| Crystal | Symmetry | Theory | Bulk modulus B0 [GPa] |
|---|---|---|---|
| orthorhombic Ni2Ru2W | #42 | PBEsol | 286 |